PBEsol run on Mg2ZrIn in P4/mmm finished: density of states within about 0.2 eV of the Fermi level = 0.592 states/eV per atom
r2SCAN run on SrScNiAs2 in I-4m2 finished: density of states within about 0.2 eV of the Fermi level = 0.642 states/eV per atom
HISS run on SrAuSb in P6̄m2, #187 finished: density of states within about 0.2 eV of the Fermi level = 0.119 states/eV per atom
SOGGA11 run on NbNiGe in I4/mmm finished: density of states within about 0.2 eV of the Fermi level = 0.743 states/eV per atom
LDA (VWN) run on VAl in Cmmm, #65 finished: density of states within about 0.2 eV of the Fermi level = 0.639 states/eV per atom, mean Fermi velocity = 3.591 10⁵ m/s, Drude plasma energy (mean over directions) = 4.638 eV, resistivity times mean free path, ρλ (mean over directions) = 10.96 10⁻¹⁶ Ω m²
PBEsol run on Ti₂Se in P6₃/mmc, #194, using the Ti₂S cell parameters finished: density of states within about 0.2 eV of the Fermi level = 0.532 states/eV per atom
PBEsol run on platinum dialuminide in Pnnm, #58, using the PtSi₂ cell parameters finished: density of states within about 0.2 eV of the Fermi level = 0.391 states/eV per atom
PBEsol run on CeCuSeTe in R3̄m, #166 finished: density of states within about 0.2 eV of the Fermi level = 2.614 states/eV per atom, spin polarisation near the Fermi level = 91.34 %, largest spin moment on one atom = 0.820 μB
optB88-vdW run on YScPdPt in Amm2 finished: density of states within about 0.2 eV of the Fermi level = 0.696 states/eV per atom, mean Fermi velocity = 4.107 10⁵ m/s
HSE06 run on MoRu in P2₁/m, #11 finished: density of states within about 0.2 eV of the Fermi level = 0.825 states/eV per atom
PBEsol run on ZrGa₂Al in I4̄m2, #119 finished: density of states within about 0.2 eV of the Fermi level = 0.289 states/eV per atom, mean Fermi velocity = 7.045 10⁵ m/s, shear modulus (Hill average) = 83.00 GPa, Young's modulus (Hill average) = 199.4 GPa, elastic constant C11 = 196.3 GPa, elastic constant C12 = 105.1 GPa
PBEsol run on LaSc₂NC₂ in P3̄m1, #164 finished: density of states within about 0.2 eV of the Fermi level = 0.953 states/eV per atom, shear modulus (Hill average) = 37.29 GPa, Young's modulus (Hill average) = 102.7 GPa, elastic constant C11 = 204.4 GPa, elastic constant C12 = 98.57 GPa, elastic constant C13 = 102.0 GPa
r2SCAN run on Ru₄CuAl₅ in P4/mmm, #123 finished: density of states within about 0.2 eV of the Fermi level = 0.549 states/eV per atom
vdW-DF run on Zr₂RuVN₄ in P3m1, #156 finished: density of states within about 0.2 eV of the Fermi level = 0.578 states/eV per atom
PBEsol run on Mg2PtCu in Cmmm, on the lattice of Mg2PtPd finished: density of states within about 0.2 eV of the Fermi level = 0.331 states/eV per atom, Drude plasma energy (mean over directions) = 6.872 eV, resistivity times mean free path, ρλ (mean over directions) = 10.04 10⁻¹⁶ Ω m²
GAM run on HfTi₂ in P6̄2m, #189, using the HfZr₂ cell parameters finished: density of states within about 0.2 eV of the Fermi level = 1.340 states/eV per atom
optB86b-vdW run on Pb₂CuAuO₄ in P4/mmm, #123, using the Ba₂CuAuO₄ cell parameters finished: density of states within about 0.2 eV of the Fermi level = 0.532 states/eV per atom
LAK run on CoNi₂Cd₃ in P4/mmm, #123 finished: density of states within about 0.2 eV of the Fermi level = 0.565 states/eV per atom
r2SCAN+SOC run on SrPd₂Zn in R3̄m, #166 finished: density of states within about 0.2 eV of the Fermi level = 0.331 states/eV per atom, mean Fermi velocity = 7.276 10⁵ m/s
HSE06 run on LaIrAs in I4₁md, #109, +2% equibiaxial strain in (100), other strain components zero finished: density of states within about 0.2 eV of the Fermi level = 0.405 states/eV per atom, energy relative to the unstrained cell = 14.58 meV/atom, mean in-plane stress, positive in tension = 5.215 GPa
HSE06 run on IrAl₇ in Pmmm, #47 finished: density of states within about 0.2 eV of the Fermi level = 0.262 states/eV per atom
PBEsol run on Mg2AgZn2Hg in C2/m, +1.5% biaxial strain in the (001) plane finished: density of states within about 0.2 eV of the Fermi level = 0.274 states/eV per atom, mean in-plane stress, positive in tension = 2.214 GPa
r2SCAN+D3(BJ)-ATM run on YAlGa in P-6m2, on the lattice of YAlSi finished: density of states within about 0.2 eV of the Fermi level = 0.437 states/eV per atom, mean Fermi velocity = 5.898 10⁵ m/s, Drude plasma energy (mean over directions) = 4.696 eV, Drude plasma energy (in the basal plane) = 5.019 eV, Drude plasma energy (along c) = 3.972 eV, resistivity times mean free path, ρλ (mean over directions) = 15.38 10⁻¹⁶ Ω m²
GAM run on Pd₄Au₄Ge in I4/mmm, #139 finished: density of states within about 0.2 eV of the Fermi level = 0.404 states/eV per atom
HSE06 run on InAl₃N₃As in Pm, #6 finished: density of states within about 0.2 eV of the Fermi level = 0.032 states/eV per atom
LDA run on Zr6AlC in R-3 finished: density of states within about 0.2 eV of the Fermi level = 0.988 states/eV per atom
r2SCAN+rVV10+SOC run on Ta₃Tl in P4/mmm, #123, under an applied pressure of 3 GPa finished: density of states within about 0.2 eV of the Fermi level = 0.493 states/eV per atom, mean Fermi velocity = 3.767 10⁵ m/s
TM run on MoNi₄ in I4/m, #87, +3% equibiaxial strain in (001), other strain components zero finished: density of states within about 0.2 eV of the Fermi level = 1.087 states/eV per atom
AM05 run on BaAgSn in P-6m2 (remark: doubtful) finished: density of states within about 0.2 eV of the Fermi level = 0.393 states/eV per atom
HSE06 run on RuCuP in F4̄3m, #216 finished: density of states within about 0.2 eV of the Fermi level = 0.373 states/eV per atom, mean Fermi velocity = 7.966 10⁵ m/s
r2SCAN run on TaZn₃ in P6̄m2, #187 finished: density of states within about 0.2 eV of the Fermi level = 0.483 states/eV per atom, mean Fermi velocity = 5.535 10⁵ m/s, Drude plasma energy (mean over directions) = 5.449 eV, Drude plasma energy (in the basal plane) = 6.165 eV, resistivity times mean free path, ρλ (mean over directions) = 11.11 10⁻¹⁶ Ω m², resistivity times mean free path, ρλ (in the basal plane) = 8.691 10⁻¹⁶ Ω m²
vdW-DF2 run on TaMo₂N₃ in Amm2, #38 finished: density of states within about 0.2 eV of the Fermi level = 0.604 states/eV per atom